LiNbRhGa intermetallic (space group F-43m) by GGA-PBEsol → volume per atom 13.9 A^3/atom
Mn2Ge (space group P63/mmc), +1% biaxial strain in the (0001) plane by r²SCAN (remark: without LO-TO splitting) → highest Γ-point phonon frequency 268 cm-1
Ca2Pt5AuAl4 intermetallic (space group Cmmm) by HSE → highest Gamma-point phonon wavenumber of the calculated cell 426.7 cm-1
Ni5Tl intermetallic (space group Cmmm) by GGA-PBEsol → enthalpy of formation 0.15 eV atom⁻¹